Calculated properties

At the DFT (r2SCAN) level, Cd3MgS2Te2 (space group Pmm2) shows a hole mass (harmonic mean over directions) of 0.343 m_e, a shear modulus (Hill average) of 15.36 GPa, a Young's modulus (Hill average) of 41.69 GPa, a Poisson's ratio (Hill average) of 0.357 and a longitudinal speed of sound in a polycrystal of 3.794 km/s.
According to DFT-PBEsol, CaSe2O5 (space group C2/c) has a hole mass (harmonic mean over directions) of 2.975 m_e.
At the DFT (r2SCAN) level, Ti4IrRh3As4 (space group P-43m) (on the lattice of Hf4IrRh3As4) shows a hole mass (harmonic mean over directions) of 0.475 m_e, a shear modulus (Hill average) of 52.86 GPa, a Young's modulus (Hill average) of 137.0 GPa, an elastic constant C11 of 162.9 GPa and an elastic constant C12 of 86.33 GPa.
According to mTASK, a two-dimensional structure of Ge2Bi2Se5 (+0.5% biaxial strain in its plane) (remark: doubtful) has a hole mass (harmonic mean over directions) of 1.776 m_e.
At the DFT (r2SCAN) level, MgGa2Se4 (space group P-42m) (on the lattice of MgIn2Se4) (remark: doubtful) shows a hole mass (harmonic mean over directions) of 0.602 m_e.
At the DFT (r2SCAN) level, YGa3B4O12 (space group R32) (at 16 GPa) (remark: doubtful) shows a hole mass (harmonic mean over directions) of 4.163 m_e.
According to DFT-PBEsol, PbGe3O8 (space group C2/m) has a hole mass (harmonic mean over directions) of 1.555 m_e.
According to r2SCAN+D3(BJ), C5H12N2S (space group P21/c) has a hole mass (harmonic mean over directions) of 3.255 m_e.
According to optB86b-vdW, Na2TlNbO4 (space group I-42m) (+2% biaxial strain in the (110) plane, other dimensions held) has a hole mass (harmonic mean over directions) of 3.388 m_e.
According to TASK, BaPdS2 (space group Cmcm) (-3% biaxial strain in the (001) plane, other dimensions held) (remark: doubtful) has a hole mass (harmonic mean over directions) of 1.218 m_e.
Experiment gives SiC (6H, P63mc) a hole mass of 1 m_e (p-type, Hall measurements). At the GFN1-xTB (tight binding) level, 27R-SiC (space group R3m) shows a hole mass (harmonic mean over directions) of 1.049 m_e.
At the DFT (LDA) level, rock-salt SrO (remark: doubtful) shows a hole mass (harmonic mean over directions) of 0.814 m_e.
According to r2SCAN+rVV10, CrFCl2 (space group Immm) (+2% biaxial strain in the (001) plane) has a hole mass (harmonic mean over directions) of 1.972 m_e, a largest spin moment on one atom of 2.922 μB, an energy relative to the unstrained cell of 7.859 meV/atom and a mean in-plane stress, positive in tension of 3.423 GPa.
At the DFT (r2SCAN) level, CaAuF5 (space group P-1) (remark: doubtful) shows a hole mass (harmonic mean over directions) of 4.007 m_e.
At the rSCAN level, Cs3H2F (space group Cmcm) shows a hole mass (harmonic mean over directions) of 0.962 m_e.
According to DFT (r2SCAN), Ag2SiO3 (space group P212121) has a hole mass (harmonic mean over directions) of 2.093 m_e.
At the DFT (r2SCAN) level, Bi2Te3O10 (space group C2/c) shows a hole mass (harmonic mean over directions) of 1.730 m_e.
According to rev-vdW-DF2, NiPt3O8 (space group P-3m1) (+1.5% biaxial strain in the (0001) plane) has a hole mass (harmonic mean over directions) of 2.621 m_e, an energy relative to the unstrained cell of 5.989 meV/atom and a mean in-plane stress, positive in tension of 5.740 GPa.
At the DFT-PBEsol level, In2Al3P5 (space group R3m) (+2% biaxial strain in the (0001) plane, other dimensions held) shows a hole mass (harmonic mean over directions) of 0.280 m_e, an energy relative to the unstrained cell of 9.975 meV/atom and a mean in-plane stress, positive in tension of 3.456 GPa.
According to vdW-DF-C09, C6H9GaF3NO (space group P21/c) has a hole mass (harmonic mean over directions) of 2.822 m_e.
At the DFT-PBEsol level, ZnHF (space group Pmn21) shows a hole mass (harmonic mean over directions) of 0.538 m_e and a median energy of the optical transitions of 5.559 eV.
According to DFT-PBEsol, W2Mo2SSe7 (space group P3m1) (+1.5% biaxial strain in the (0001) plane) (remark: doubtful: the gap is so narrow that the bands may be inverted) has a hole mass (harmonic mean over directions) of 0.993 m_e.
At the DFT (r2SCAN) level, Bi2S3O10 (space group C2/c) (remark: doubtful) shows a hole mass (harmonic mean over directions) of 3.937 m_e.
According to PBEsol+D3(BJ)-ATM, LaBi2O4Cl (space group P4/mmm) (+1% biaxial strain in the (001) plane, other dimensions held) (remark: doubtful) has a hole mass (harmonic mean over directions) of 1.033 m_e.
According to MGGAC, CsAuHgSe2 (space group Cmme) has a hole mass (harmonic mean over directions) of 0.663 m_e.
According to hybrid DFT (HSE06), Cs2K3AuO2Te (space group P-4m2) (remark: doubtful) has a hole mass (harmonic mean over directions) of 1.789 m_e.
According to DFT-PBEsol, RbNaMnH6 (space group F-43m) (on the lattice of KNaMnH6) (remark: doubtful) has a hole mass (harmonic mean over directions) of 1.563 m_e.
As measured, unstrained CuGaS2 (chalcopyrite, I-42d) has a hole mass of 0.69 m_e. At the PBEsol+D3 level, chalcopyrite CuGaS2 (space group I-42d) (-1% uniaxial strain along [110]) shows a hole mass (harmonic mean over directions) of 0.367 m_e.
In the lab, unstrained TiO2 (anatase, I41/amd) shows a hole mass of 0.8 m_e. According to DFT (r2SCAN), brookite TiO2 (space group Pbca) (+0.75% biaxial strain in the (001) plane) has a hole mass (harmonic mean over directions) of 1.533 m_e, an energy relative to the unstrained cell of 1.087 meV/atom and a mean in-plane stress, positive in tension of 2.443 GPa.
At the DFT-PBEsol level, Sr2Ag2Bi2Se3S3 (space group Pm) (remark: doubtful) shows a hole mass (harmonic mean over directions) of 1.242 m_e.
At the DFT-PBEsol level, RaSnH6 (space group R-3) shows a hole mass (harmonic mean over directions) of 0.765 m_e, a shear modulus (Hill average) of 17.12 GPa, a Young's modulus (Hill average) of 43.47 GPa, an elastic constant C11 of 64.15 GPa and an elastic constant C12 of 13.16 GPa.
At the rev-vdW-DF2 level, Ga3Se2S (space group P3m1) shows a hole mass (harmonic mean over directions) of 0.244 m_e.